Simulation summary

crystal, symmetry, system, functional, remark, result
(110)/(110) interface of body-centered cubic molybdenum and CsCl-type OsSi, -, "bottom-to-top order, 11:6 surface-cell match, maximum strain 1.4%, 9° twist between close-packed rows of successive crystals", LAK + Landauer transport, the same calculation in r2SCAN missed its lab check on sharp joins of pure metals; an idealized interface, specific resistance 3.64 fΩ m²; mean electron reflection probability (incident from the lower Mo) 83.6 %; mean electron reflection probability (incident from the upper OsSi) 53.5 %; Landauer conductance per area 0.1884 ×10¹⁵ S/m²
alpha-Al2O3, R-3c, "Cu on Al's site, charge -1, spin 1/2, about C1 symmetry, nucleus: O with 3 Al at 1.80 to 1.91 Å and 1 Cu at 2.16 Å, 2.16 Å from the atom with the most spin", r²SCAN on HSE06 geometries, in a test radical the isotropic part was over 25% off the all-electron value, isotropic ¹⁷O hyperfine coupling a -9.00 MHz; axial ¹⁷O hyperfine coupling b (A∥ = a + 2b) -4.97 MHz
Si44N62H26 model of a-SiN:H with 20% hydrogen content, -, "reaction Si-N + H2O → Si-OH + H-N of one molecule with one Si-N bond, at one 1.79 Å bond picked for a low transition state and for a low product, with the attacked Si bonded to 1 H and 3 N, and the leaving N to 1 H and 2 Si at angles of 109° and 136° to the bond", PBE0-D3(BJ) on r²SCAN+rVV10 geometries, the same calculation in r2SCAN+rVV10 missed its lab check on reaction energies; the glass is a bond-switching model; includes a lasting rearrangement of the glass, "reaction energy (from the free gas and the empty glass, negative if favourable) -1.59 eV"
SiFN(CH3)2(ads) → SiN(CH3)2(ads) + F(ads) on Si-terminated NiSi2(111), -, -, optB88-vdW//rev-vdW-DF2, not checked against measurements, reaction energy (each species adsorbed separately) -0.16 eV
N_O in amorphous In-Zn oxide (In:Zn = 1:5), -, "on a fourfold-coordinated O site with Zn neighbors at 1.93, 1.99, 2.04 and 2.07 Å in the defect-free host", HISS, "a learned potential made the glass; not checked against measurements, and a related check on crystals missed; one site in one model", "reaction energy of filling the O vacancy (negative if favourable) (from ½N2, charge 0 when empty and -1 when filled, Fermi level at the conduction band minimum) 0.34 eV; reaction energy of filling the O vacancy (negative if favourable) (from ½N2, charge +2 when empty and -1 when filled, Fermi level at the conduction band minimum) 0.75 eV"
bond scission of adsorbed C2H6 that gives C2H5* and H* on platinum (111), -, -, optB88-vdW//rev-vdW-DF2, the same calculation in rev-vdW-DF2 missed its lab check, activation barrier from the adsorbed reactant 0.71 eV; energy of the transition state relative to the gas-phase reactant 0.36 eV
bond scission of adsorbed SiH2Cl that gives SiHCl* and H* on iridium (111), -, -, harmonic transition-state theory on r²SCAN+rVV10//rev-vdW-DF2, the same calculation in rev-vdW-DF2 missed its lab check on barriers; the saddle is mainly another motion than the bond's breaking, "log10 of the forward rate constant in s⁻¹ (200 °C) 11.9; log10 of the forward rate constant in s⁻¹ (300 °C) 12.0; log10 of the forward rate constant in s⁻¹ (400 °C) 12.1; log10 of the backward rate constant in s⁻¹ (300 °C, per site at unit coverages) 2.4"
"aqueous cleavage of the Si-O bond of Si-OH at a corner of the cube Si8O12, whose other corners bear H (a cluster model of SiO2) by HF2⁻", -, "explicit solvation by 3 further H2O, 1 mol dm⁻³ etchant, by an associative mechanism", ωB97M-V/SMD//B3LYP-D4, this method missed its lab check; the change with temperature is unreliable, "Gibbs energy barrier at 80 °C (largest rise from the reactants or any minimum reached first) 64.9 kJ/mol; log10 of the Eyring rate per bond in s⁻¹ (80 °C, 1 mol/L of etchant) 3.3"
gaseous In(OMe), -, name: methoxoindium, ωB97X-D3(BJ), -, zero-point energy 1.097 eV; lowest harmonic wavenumber 61 cm-1; highest harmonic wavenumber 3049 cm-1
superlattice of alternating rutile TiO2 and ZrO2 layers in the (100) orientation, -, "repeat unit of 1 + 3 cation layers, cell fully relaxed in P2, parent rutile coordinate system", r²SCAN+rVV10, "not checked against measurements; the cell is polar, so this may be a frozen ferroelectric's response; undoped rutile TiO2 comes out much too soft", ionic polarization from formal charges 13.6 μC/cm²
"C–Mn pair (neutral atoms, isolated)", -, "lowest potential curve found, separated-atom asymptote set to zero", scalar-relativistic MP2, not checked against measurements, interaction energy (0.1 Å apart) 10763.8 eV; interaction energy (0.125 Å apart) 7519.6 eV; interaction energy (0.15 Å apart) 5498.6 eV; interaction energy (0.2 Å apart) 3170.0 eV; interaction energy (0.25 Å apart) 1956.6 eV; interaction energy (0.3 Å apart) 1280.5 eV
gas-phase EI fragmentation CrOF + e⁻ → [CrO]⁺ + F + 2e⁻, -, -, r²SCAN-D4//ωB97X-D3(BJ), not checked against measurements, thermochemical threshold energy at 0 K 14.09 eV
SiMe2Cl2 adsorbed on a free monolayer of MoS2, -, molecularly adsorbed at 0.72 per nm², r²SCAN+rVV10, -, deformation energy of the surface 0.00 eV; deformation energy of the adsorbate 0.00 eV; interaction energy of the deformed adsorbate and surface -0.38 eV; nonlocal dispersion term of the adsorption energy -0.30 eV
gas-phase dissociative ionization e⁻ + ZrMe2 → ZrMe + CH3⁺ + 2 e⁻, -, -, ωB97M-V//ωB97X-D3(BJ), not checked against measurements; a ground state's spin is unsure, thermochemical threshold energy at 0 K 12.66 eV
pristine anatase TiO2(101), -, "surface O atom (bonded to 2 Ti, and to Mo of the adsorbate; 0.3 Å above the adsorbate-free surface's top heavy atom) beside reacted MoOCl4 (split into Cl3MoO (on O and Ti) and Cl (on Ti)), adsorption density 0.86 nm⁻²", r²SCAN on r²SCAN+rVV10 geometries, other products may be lower, "Bader charge of O (ground state) -1.01 e; Bader charge of O (with the core hole, counting its charge) -0.69 e"
"Si(100)-(2×1), with one OH and one H on each dimer, and every OH on the same side of the row", -, "surface O atom (bonded to H and Si, and to Hf of the adsorbate; level with the adsorbate-free surface's top heavy atom; one of 2 alike) beside intact adsorbed HfCl4, coverage 0.85 per nm²", r²SCAN on r²SCAN+rVV10 geometries, -, "Bader charge of O (ground state) -1.48 e; Bader charge of O (with the core hole, counting its charge) -0.92 e; range of the initial-state O 1s shifts over the like atoms (highest less lowest) 0.09 eV"
amorphous Ga-Zn mixed oxide with a molar Ga-to-Zn ratio of 1:1, -, "O atom (bonded to 2 Ga and 2 Zn; 3.13 Å from the defect) at an O vacancy holding one H (charge +1; as H on metal; the missing O was bonded to 2 Ga and 2 Zn; nearest metals Zn at 1.8 Å, Zn at 2.0 Å, Ga at 2.5 Å, Zn at 3.0 Å and Ga at 3.0 Å)", r2SCAN, "not checked against measurements; a learned potential made the glass; without the cell's charged background, about 0.2 eV higher per unit of positive charge; with the core hole its sign may differ", initial-state O 1s binding-energy shift (relative to its element's mean in the defect-free film) 0.50 eV; initial-state O 1s binding-energy shift (relative to the same atom without the defect) -0.10 eV
reactant-side complex on the gas-phase abstraction pathway from SiH(CH3)3 + O to SiH(CH2)(CH3)2 + OH, -, 2S+1 = 3, PBE0-D3(BJ)//ωB97X-D3(BJ), not checked against measurements, enthalpy at 298 K relative to the separated reactants -9.3 kJ/mol
the gas-phase reaction Ir(iPr-amd)3 + H2O → Ir(OH)(iPr-amd)2 + HiPr-amd, -, "iPr-amd: N,N'-diisopropylacetamidinato", transition-state theory on ωB97M-V//PBE0-D3(BJ), not checked against measurements; the saddle lies below the separated products; the barrier from the reactants' complex may be much higher, log10 of the rate per molecule in s⁻¹ under 100 Pa of the co-reactant (200 °C) -7.6; log10 of the rate per molecule in s⁻¹ under 100 Pa of the co-reactant (300 °C) -5.9; log10 of the rate per molecule in s⁻¹ under 100 Pa of the co-reactant (400 °C) -4.7
OsSi, No. 221, vacancy on the Os sublattice (V_{Os}), r²SCAN + dilute-defect thermodynamics with r²SCAN vibrations, this method missed its lab check on diffusion in compounds; uses lower magnetic states in which it wasn't relaxed, log10 of the equilibrium concentration per lattice site at 400 °C (stoichiometric crystal) -6.5; log10 of the equilibrium concentration per lattice site at 400 °C (0.2 at.% excess Os) -10.6; log10 of the equilibrium concentration per lattice site at 400 °C (0.2 at.% excess Si) -2.4
amorphous In-Ga-Zn-O (In:Ga:Zn = 5:1:6), -, "In atom (with a share of the trapped electrons; neighbours O at 2.15, 2.21, 2.24 and 2.26 Å; nearest metal Zn at 2.72 Å; 4.64 Å from the defect) at an O vacancy holding one H (charge -1; as H on metal; the missing O was bonded to 1 In, 1 Ga and 2 Zn; nearest metals Zn at 1.9 Å, Ga at 1.9 Å, In at 2.2 Å, Zn at 2.3 Å and Zn at 3.4 Å)", LAK ΔSCF on r²SCAN geometries, "not checked against measurements; a learned potential made the glass; it may ionize in a larger cell; metals trap two of the electrons, and in HSE06 such forms are almost never as stable as charge +1; without the cell's charged background, about 0.2 eV higher per unit of positive charge", core-level In 3d binding-energy shift (relative to its element's mean in the defect-free film) -0.63 eV
amorphous In-Ga-Zn-O (In:Ga:Zn = 2:1:2), -, "In atom (with a share of the trapped electrons; neighbours O at 2.10, 2.14, 2.16 and 2.47 Å; nearest metal Ga at 2.65 Å; 2.58 Å from the defect) at interstitial H (charge -1; as a hydroxyl; nearest metals Zn at 2.3 Å, In at 2.5 Å, Zn at 2.5 Å, In at 2.6 Å and Ga at 2.7 Å)", HSE06 on r²SCAN geometries, "such values missed their lab check, which had only other elements; a learned potential made the glass; it may ionize in a larger cell; metals trap two of the electrons, and in HSE06 such forms are almost never as stable as charge +1; includes a lasting rearrangement of the glass", quadrupole coupling C_Q of ¹¹⁵In -338 MHz; field-gradient asymmetry η 0.76
clean Ge(001) 2×1, -, "reaction PH3(g) → PH2* + H* (dissociative adsorption) at neighbouring atoms of two dimers in one row (bare Ge and bare Ge), 2.56 nm² simulation cell", r²SCAN+rVV10, not checked against measurements, adsorption energy before reaction (negative if bound) -1.04 eV; reaction energy (from the separated reactants to the product) -1.35 eV
Nb solute at the Σ13 (510)/[001] symmetrical tilt grain boundary of bcc Mo, -, solute concentration at the boundary of 1 atom/0.76 nm², r2SCAN, only its sign was checked against measurements, Rice-Wang change in the work of separation per solute atom (negative if embrittling) (solute at its most stable site on either fracture surface) 0.35 eV; change in the work of separation per area (solute at its most stable site on either fracture surface) 0.07 J/m²